With DFT-PBEsol, we obtain for Y3C2Br (space group P-3m1) (-0.75% biaxial strain in the (0001) plane) an atomic volume of 18.7 Å^3/atom.
With PET-OMAD-S (machine-learned potential), we obtain for WC-type NbN (space group P-6m2) (remark: without LO-TO splitting) a highest-frequency Γ mode without LO–TO splitting of 540 cm^-1.
With DFT (r2SCAN), we obtain for ordered TaAs0.5P0.5 (space group Imm2) (ε_biax = -1% in the (001) plane) a theoretical band-gap energy of 0.00 eV.
With DFT (r2SCAN), we obtain for GeBiSb3Te7 (space group P3m1) a conduction-band effective mass of 0.20 m0.
With GW (G0W0@LDA), we obtain for WS2 (space group P6_3/mmc) a theoretical band-gap energy of 1.25 eV. When it is measured, the band gap is 1.35 eV (layer-type).
Calculations on Ca2WN2 (space group C2/m) (ε_biax = +3% in the (100) plane) with SevenNet-0 (machine-learned potential) yield an energy difference ΔE with respect to the unstrained lattice of 10.58 meV per atom and an average in-plane stress (tensile positive) of 3.117 GPa.
With hybrid DFT (HSE06), we obtain for ordered CdS0.5Se0.5 (space group P3m1) (uniaxially strained by +2% along [0001]) a theoretical min. direct gap of 1.262 eV.
With PBE+D3(BJ), we obtain for MoTaTe4 (space group P-6m2) (at 3 GPa) a cell length a of 3.512 Å, a cell parameter along the c axis of 13.13 Å, a mass density of 9.320 g/cm³, an average nearest-neighbour interatomic distance of 2.729 Å and an average distance from the Ta site to its 6 nearest neighbors of 2.754 Å.
Calculations on ScGa2AlO6 (space group R3) (ε_biax = -1.5% in the (0001) plane) with DFT-PBEsol yield an energy difference ΔE with respect to the unstrained lattice of 6.752 meV per atom and an average in-plane stress (tensile positive) of -7.117 GPa.
With SevenNet-l3i5+D3(BJ) (machine-learned potential), we obtain for ordered GaTe0.25Se0.25S0.5 (space group P3m1) a wavenumber of the lowest-lying optical phonon at the Brillouin zone centre (negative if imaginary) of 14.60 cm^-1.
Calculations on ZrN (space group P6_3/mmc) (+1.6% equibiaxial strain in (0001), other strain components zero) with WC yield a D(E) averaged from about 0.2 eV below to about 0.2 eV above EF of 0.263 states/eV per atom.
With DFT-PBE, we obtain for B20 NiSi (space group P2_13) (uniaxially strained by +3% along [110]) a mass density of 6.215 g/cm³, an average nearest-neighbour interatomic distance of 2.362 Å, a minimum first-shell coordination distance d_min of Si of 2.356 Å, a d_max from Si to its first coordination shell of 2.474 Å and an average strain perpendicular to the loading direction of -1.196 %. Experimentally, unstrained NiSi (B31 (MnP type), Pnma) has a density of 5.86 g/cm³.